Computed values

We ran HSE06 on the (0001) surface plane of rhombohedral La2Se3 (R-3c) (film thickness 13.0 Å) and found that its CBM depth below vacuum is 4.34 eV.
When the (11-20) surface plane of hexagonal ScSH (P-6m2) (film thickness 3.5 Å) is calculated with LDA, the CBM depth below vacuum is 6.06 eV.